Compound, Symmetry, Case, observed, Theory, Calculated band gap [eV]
Ag1 As1 Si1, R3m, -, -, vdW-DF3-opt2, 0.54
N4 Ti1 Y3, Cmmm, at the lattice parameters of Y3ZrN4, -, r²SCAN+rVV10, 0.00
Br2 Cs1 In1, R-3m, -, -, HSE06, 3.31
Sn1 Te6 Ti1 Zr1, P3m1, -, -, rVV10, 0.00
ordered Rb1.5K0.5S, P-4m2, -, -, SCAN+rVV10, 2.29
Al2 Ga3 N4 P1, Cm, +2% isotropic strain within the (010) plane, -, HSE06, 0.80
B1 Nb1 Se1, R-3m, uniaxial strain ∥ [1-100]: +0.75%, -, HISS+SOC, 0.00
Au2 Y1, I4/mmm, -, -, r²SCAN+rVV10, 0.00
Mo1 P1 Ru1, P-62m, -, "Mo1 P1 Ru1 (Co2P type, Pnma): band gap 0 eV (a metal, no gap)", PBEsol+DMFT, 0.00
Ca1 Cl6 Cs2 Sr1, Fm-3m, -, -, HSE06, 6.49
Cu4 Mg1 Mn1 S8 Si2, Pm, -, -, HSE06, 2.81
Al1 As5 Ga2 In2, R3m, -, -, HSE06, 0.81
Pb2Si3C4Ge, I-4m2, on the lattice of Sn2Si3C4Ge, -, r2SCAN, 0.00
Ag1 In1 Sr1, C2/m, -, -, HISS, 0.00
CaZrN2, R-3m, -, -, HSE06, 1.40
aluminum phosphide, P42/mnm, +1.5% isotropic strain within the (100) plane, unstrained AlP (phase not stated): band gap 2.45 eV (approximate), LDA, 1.48